We ran LAK on LaRh2P2 [P4/nmm] (r2SCAN structure) and found that its ballistic conductance per unit area across the (001) plane is 0.259 ×10¹⁵ S/m², its ballistic conductance per unit area across the (100) plane is 0.452 ×10¹⁵ S/m², its ballistic conductance per unit area across the (110) plane is 0.440 ×10¹⁵ S/m², its ballistic conductance per unit area across the (101) plane is 0.430 ×10¹⁵ S/m² and its ballistic conductance per unit area across the (111) plane is 0.425 ×10¹⁵ S/m².
When FeB-type YPt [Pnma] (r2SCAN structure, axes b < c < a) is calculated with r²SCAN + SOC, the ballistic conductance per unit area across the (111) plane is 0.412 ×10¹⁵ S/m².
When YNiGa [Pnma] (r2SCAN structure, axes b < a < c) is calculated with r²SCAN + SOC, the ballistic conductance per unit area across the (111) plane is 0.501 ×10¹⁵ S/m².
We ran r²SCAN on the Lu-Ru compound LuRu [Pm$\bar{3}$m] (r2SCAN lattice parameters and atomic positions) and found that its ballistic conductance per unit area across the (001) plane is 0.984 ×10¹⁵ S/m², its ballistic conductance per unit area across the (110) plane is 1.09 ×10¹⁵ S/m² and its ballistic conductance per unit area across the (111) plane is 1.11 ×10¹⁵ S/m².
We ran HSE on L12 HfIr$_{3}$ (remark: not checked against measurements) and found that its ballistic conductance per unit area across the (001) plane is 0.785 ×10¹⁵ S/m², its ballistic conductance per unit area across the (110) plane is 0.765 ×10¹⁵ S/m², its ballistic conductance per unit area across the (111) plane is 0.787 ×10¹⁵ S/m² and its ballistic conductance per area, mean over all planes is 0.780 ×10¹⁵ S/m².
We ran r²SCAN on CsCl-type RhBe (remark: not checked against measurements) and found that its ballistic conductance per unit area across the (001) plane is 1.35 ×10¹⁵ S/m², its ballistic conductance per unit area across the (110) plane is 1.37 ×10¹⁵ S/m², its ballistic conductance per unit area across the (111) plane is 1.39 ×10¹⁵ S/m² and its ballistic conductance per area, mean over all planes is 1.37 ×10¹⁵ S/m².
We ran HSE on the Mo-Ni compound MoNi$_{3}$ [Pmmn] (with b the longer of the a and b axes) (remark: not checked against measurements; this method has a lower state, which isn't used) and found that its ballistic conductance per unit area across the (111) plane is 0.685 ×10¹⁵ S/m² and its ballistic conductance per area, mean over all planes is 0.720 ×10¹⁵ S/m².
We ran HSE on B20 PdGa (r2SCAN lattice parameters and atomic positions) and found that its ballistic conductance per unit area across the (001) plane is 0.480 ×10¹⁵ S/m², its ballistic conductance per unit area across the (110) plane is 0.458 ×10¹⁵ S/m² and its ballistic conductance per unit area across the (111) plane is 0.480 ×10¹⁵ S/m².
We ran r²SCAN + SOC on the zirconium palladium phosphide Zr$_{5}$Pd$_{9}$P$_{7}$ [Amm2] (DFT-r2SCAN optimised structure, a$_{0}$ < c$_{0}$ < b$_{0}$) and found that its ballistic conductance per unit area across the (111) plane is 0.145 ×10¹⁵ S/m².
We ran LAK on MnP-type NiSi (structure optimized with r2SCAN, axes chosen so that c > a > b) and found that its ballistic conductance per unit area across the (111) plane is 0.607 ×10¹⁵ S/m².
We ran r²SCAN on the yttrium iridium boride YIr$_{3}$B$_{2}$ [P6/mmm] (r2SCAN lattice parameters and atomic positions) and found that its ballistic conductance per unit area across the (0001) plane is 0.661 ×10¹⁵ S/m², its ballistic conductance per unit area across the (10$\bar{1}$0) plane is 0.343 ×10¹⁵ S/m², its ballistic conductance per unit area across the (11$\bar{2}$0) plane is 0.345 ×10¹⁵ S/m² and its ballistic conductance per unit area across the (10$\bar{1}$1) plane is 0.601 ×10¹⁵ S/m².
We ran r²SCAN on YNiGe3 [Cmmm] (r2SCAN structure, axes a < c < b) and found that its ballistic conductance per unit area across the (111) plane is 0.398 ×10¹⁵ S/m².